Calculated properties

With DFT (PBEsol), we obtain for the (11-20) surface of delta-AuSn in P63/mmc (4.3 Å film) an electronic density of states near the Fermi level (within about 0.2 eV) of 0.433 states/eV per atom.